{"compound": "Al1 Li1 P2 S6", "system": "selenium substitutional on phosphorus in a sheet, 1 out of 8", "method": "DFT-r2SCAN", "remark": "doubtful", "electron affinity [eV]": 4.94}
{"compound": "Mo1 Ta6 W1(100) surface", "space_group": "I4/mmm, no. 139", "system": "11.4 Å thick layer", "method": "DFT-PBEsol", "surface energy [J/m2]": 2.78}
{"compound": "Nb1 Se7 Te1 W3", "space_group": "P3m1, no. 156", "system": "iodine substitutional on selenium (site 4 of 7), 1 out of 21", "method": "r2SCAN+SOC", "density of states within about 0.4 eV of the Fermi level [states/eV per atom]": 0.213}
{"compound": "Ga1 Mo1 O3(110) surface", "space_group": "C2/c, no. 15", "system": "13.4 Å thick layer", "method": "DFT-r2SCAN", "remark": "not the ground state", "magnetic moment [μB/atom]": 0.40}
{"compound": "Bi1 Se2 Ti1", "space_group": "P-6m2, no. 187", "method": "DFT-r2SCAN", "density of states within about 0.2 eV of the Fermi level [states/eV per atom]": 0.309, "mean Fermi velocity [10⁵ m/s]": 6.766, "largest spin moment on one atom [μB]": 0.722}
{"compound": "Sn3Pt2S10", "space_group": "C2/m", "system": "sheet, 2 layers", "method": "DFT (LDA)", "ionization potential [eV]": 6.48}
{"compound": "Fe4 Sn2 U1(100) surface", "space_group": "P42/mnm, no. 136", "system": "7.1 Å thick layer", "method": "DFT-PBEsol", "surface energy [J/m2]": 1.19}
{"compound": "As2 Ga2 In1 Sb1", "space_group": "Cm, no. 8", "method": "DFT-HSE06", "computed band gap [eV]": 0.57}